Crystal & Space group & Case & Theory & Result \\
\hline
NbAuAl & P-6m2 & - & GAM & frequency of the lowest Γ-point optical mode (negative values denote imaginary frequencies) 81.22 cm^-1 \\
Ca8SnGeP2 & I4/mmm & - & HSE & frequency of the lowest Γ-point optical mode (negative values denote imaginary frequencies) 75.04 cm^-1 \\
anti-ThCr2Si2-type La$_2$BiO$_2$ & - & shear strain of +3.38% between the [001] and [100] directions & GGA-PBEsol & frequency of the lowest Γ-point optical mode (negative values denote imaginary frequencies) 59.06 cm^-1 \\
Ti3Fe & Immm & - & DFT-LDA & frequency of the lowest Γ-point optical mode (negative values denote imaginary frequencies) 157.3 cm^-1 \\
tetragonal HfO$_2$ & P4$_2$/nmc, No. 137 & shear strain of +1.8% between the [001] and [110] directions & HSE & frequency of the lowest Γ-point optical mode (negative values denote imaginary frequencies) 79.97 cm^-1 \\
orthorhombic Ba$_2$PtCu & Amm2, No. 38 & - & MACE-MPA-0 (machine-learned potential) & frequency of the lowest Γ-point optical mode (negative values denote imaginary frequencies) 57.60 cm^-1 \\
rhombohedral Pt$_3$Cu$_5$ & R$\bar{3}$m, No. 166 & - & GGA-PBEsol & frequency of the lowest Γ-point optical mode (negative values denote imaginary frequencies) 67.76 cm^-1; phonon-induced electrical resistivity parallel to the basal plane at 300 K 8.211 uOhm cm; c-axis resistivity due to electron-phonon scattering at 300 K 8.066 uOhm cm; EPC constant λ 0.199; mean free path of electrons at 300 K 14.44 nm \\
3R-NbS$_2$ & - & - & optB88-vdW & frequency of the lowest Γ-point optical mode (negative values denote imaginary frequencies) 207.6 cm^-1 \\
rhombohedral BeCdZn$_2$S$_4$ & R3m, No. 160 & +3% (0001) biaxial strain & GGA-PBEsol & frequency of the lowest Γ-point optical mode (negative values denote imaginary frequencies) 44.15 cm^-1; one-third of the trace of the high-frequency dielectric tensor 5.985; polarization-averaged long-wavelength refractive index 2.446; n$_e$ − n$_o$ -0.004 \\
monoclinic Rb$_4$H$_2$ClBr & P2/m, No. 10 & P = 6 GPa & GGA-PBEsol & frequency of the lowest Γ-point optical mode (negative values denote imaginary frequencies) 26.13 cm^-1 \\
hexagonal RuNi$_2$Cu & P$\bar{6}$m2, No. 187 & - & HSE03 & frequency of the lowest Γ-point optical mode (negative values denote imaginary frequencies) 91.11 cm^-1 \\
tetragonal SrRuP & P4/nmm, No. 129 & - & GGA-PBEsol & frequency of the lowest Γ-point optical mode (negative values denote imaginary frequencies) 85.49 cm^-1; phonon-induced electrical resistivity parallel to the basal plane at 300 K 38.35 uOhm cm; c-axis resistivity due to electron-phonon scattering at 300 K 52.05 uOhm cm; EPC constant λ 0.389; mean free path of electrons at 300 K 7.267 nm \\